DFT results

| Formula | Space group | System | Theory | Remark | ΔE_f [eV/atom] |
|---|---|---|---|---|---|
| Bi₅SbSe₃Te₆ | Cm | - | rev-vdW-DF2 | doubtful: it includes the strain energy of another functional's geometry | -0.26 |
| YLuAu6 | Pmm2 | - | r2SCAN meta-GGA | - | -0.76 |
| Sc-Pd-Ga-Sn compound Sc₆Pd₂Ga₃Sn | I4mm | - | r2SCAN meta-GGA | - | -0.73 |
| Ca₃PBrCl₂ | P4/mmm | - | GGA-PBEsol | - | -2.00 |
| Ba-Cu-Zn compound Ba₂CuZn | Amm2 | - | DFT-LDA | doubtful: it includes the strain energy of another functional's geometry | 0.05 |
| ZnHg₂Cd₂Se₂S₃ | Cm | - | TM | doubtful: it includes the strain energy of another functional's geometry | -0.41 |
| TaNbPd12Zn2 | I4/mmm | - | GGA-PBEsol | - | -0.48 |
| CdZn₃Be₄S₂Te₆ | Fmm2 | - | GGA-PBEsol | - | -0.42 |
| AlGa₇P₄As₄ | R3m | - | vdW-DF | doubtful: it includes the strain energy of another functional's geometry | -0.38 |
| KNaPtAs2 | Cmcm | - | r2SCAN meta-GGA | - | -0.62 |
| Y₅SiTe₅ | C2/m | - | GGA-PBEsol | - | -1.36 |
| Zn3Si2GeC3S3 | P31m | - | PET-OMat-S (machine-learned potential) | - | -0.10 |
| Co2IrPtAl12 | Pm | - | PET-OMat-S (machine-learned potential) | - | -0.09 |
| Y₂IrGe (yttrium iridium germanide) | P2₁/m | - | HSE06 hybrid DFT | doubtful: it includes the strain energy of another functional's geometry | -0.96 |
| Pt-Au compound Pt₄Au | I4/m | - | HSE06 hybrid DFT | doubtful: it includes the strain energy of another functional's geometry | 0.04 |
| La3AuAg3 | Imm2 | - | optPBE-vdW | doubtful: it includes the strain energy of another functional's geometry | -0.43 |
| Co-Ni-Pt-Cu compound Co₄Ni₂Pt₃Cu | Cm | - | r2SCAN meta-GGA | - | -0.05 |
| Y4ScAu5 | P4/mmm | - | vdW-DF3-opt2 | doubtful: it includes the strain energy of another functional's geometry | -0.89 |
| MnNi2S6 | C2/m | sheet, 1 layer | r2SCAN meta-GGA | doubtful: it includes the strain energy of another functional's geometry | -0.48 |
| Ba-Rh compound Ba₂Rh | P4₂/mnm | - | MS-PBEl | doubtful: it includes the strain energy of another functional's geometry | -0.07 |
| Cs₄Se₂TeS₃ | P1 | - | HSE06 hybrid DFT | - | -0.87 |
| KAg₃ZrSe₄ (potassium silver zirconium selenide) | P-43m | - | r2SCAN+D3(BJ) | - | -0.81 |
| Sn2Pt2SSe7 | Cm | - | HSE06 hybrid DFT | doubtful: it includes the strain energy of another functional's geometry | -0.45 |
| Ni-Cu-Ag-Al compound Ni₆CuAgAl₄ | I4/mmm | - | TM | - | -0.39 |